Q: What does HSE06@PBE give for ordered Sn0.25Ge0.75I2 in P-6m2, hexagonal?
A: The calculated smallest direct gap is 2.607 eV.